DFT results

At the r²SCAN level, F interstitial in amorphous In-Ga-Zn-O (In:Ga:Zn = 4:2:3) (mean over sites) (remark: a learned potential made the glass; not checked against measurements; a lower hop is often missed; one hop doesn't show how mobile it is) shows a lowest energy barrier for one F jump between sites at charge state -1 of 1.33 eV. According to HSE06, V_O in a-In-Nb-O (In:Nb = 5:1) (mean over sites) (remark: a learned potential made the glass; not checked against measurements) has a lowest single-step vacancy migration energy, charge state +2 of 0.55 eV. At the HISS level, an extra H atom placed interstitially in amorphous In-Ga-Sn-Zn oxide with In:Ga:Sn:Zn = 2:1:1:2 (mean over sites) (remark: a learned potential made the glass; not checked against measurements; only 9 of 18 sites gave a value; in r2SCAN it would probably ionise first at some sites; a larger cell would probably lower r2SCAN's barrier at most sites) shows a minimum barrier for a single hop converting M–H to hydroxyl, q = -1 of 1.34 eV. At the HSE06 (relaxed in HSE06) level, an O vacancy in amorphous In-Ga oxide (In:Ga = 1:5) (mean over sites) (remark: a learned potential made the glass; not checked against measurements) shows a lowest single-step vacancy migration energy, charge state +2 of 0.78 eV. According to HSE06 (relaxed in HSE06), an O vacancy holding one H in amorphous In-Sn-Zn oxide (In:Sn:Zn = 4:1:1) (mean over sites) (remark: a learned potential made the glass; not checked against measurements; in r2SCAN it would probably ionise first at some sites) has a minimum single-hop migration barrier of H among metal sites, q = +1 of 1.49 eV and a minimum barrier for a single hop converting M–H to hydroxyl, q = +1 of 0.97 eV. At the DD-PBE0 level, V_O in a-Sn-Zn-O (Sn:Zn = 2:1) (mean over sites) (remark: a learned potential made the glass; not checked against measurements; only 4 of 12 sites gave a value; in r2SCAN it would probably ionise first at most sites; a larger cell would probably lower r2SCAN's barrier at most sites) shows a lowest single-step vacancy migration energy, charge state 0 of 2.45 eV. At the HISS level, interstitial molecular N2 in amorphous gallium zinc oxide (Ga:Zn = 1:5) (mean over sites beside voids) (remark: a learned potential made the glass; not checked against measurements; a lower hop is often missed; one hop doesn't show how mobile it is) shows a lowest single-jump migration energy Em of N2 (charge 0) of 1.62 eV. According to r²SCAN, an interstitial O2 molecule in amorphous In-Ga-Zn oxide (In:Ga:Zn = 3:2:1) (mean over sites beside voids) (remark: a learned potential made the glass; not checked against measurements; it may sooner change its charge at most sites; a lower hop is often missed; one hop doesn't show how mobile it is; the sites that gave a value needn't be typical) has a lowest single-jump migration energy Em of O2 (charge 0) of 1.82 eV.